Computed values

We ran DFT-HSE06 on a 2D sheet of ordered GaTe0.5Se0.5 (remark: doubtful) and found that its E_vac − E_VBM is 6.05 eV.
When a 2D sheet of ordered Sn0.5Ge0.5Se is calculated with DFT-PBEsol (remark: doubtful: the k-points may have missed a band edge, or a crossing of bands), the E_vac − E_VBM is 4.77 eV.
We ran DFT-PBEsol on a 2D sheet of PtSe2 (in-plane uniaxial ε = +2%, ⊥ shortest lattice translation) and found that its E_vac − E_VBM is 5.69 eV.
We ran DFT-PBEsol on a 2D sheet of MoSe2 (keeping the MoS2 lattice) and found that its E_vac − E_VBM is 5.20 eV.
When a 2D sheet of ordered In0.5Ga0.5S0.25Se0.75 is calculated with DFT-PBE (remark: doubtful), the E_vac − E_VBM is 5.96 eV.
We ran HSEsol on a sheet of BiSbTe3 and found that its E_vac − E_VBM is 5.46 eV.
We ran DFT-PBE on a 2D sheet of Sb2Se3 and found that its E_vac − E_VBM is 5.25 eV.
We ran DFT-PBEsol on a 2D sheet of As2Se3 (εyy = +2.4%, other strain components zero, y in-plane and ⊥ shortest lattice vector) and found that its E_vac − E_VBM is 5.24 eV.
When a sheet of InTe (-2% biaxial strain in its plane) is calculated with PBE0@PBE, the E_vac − E_VBM is 6.26 eV.
We ran rev-vdW-DF2 on a 2D sheet of HfS2 and found that its E_vac − E_VBM is 6.64 eV.
When a 2D sheet of PbSb2Te4 is calculated with LAK, the E_vac − E_VBM is 5.26 eV.
We ran DFT-PBE on a 2D sheet of SnSe2 and found that its E_vac − E_VBM is 6.04 eV.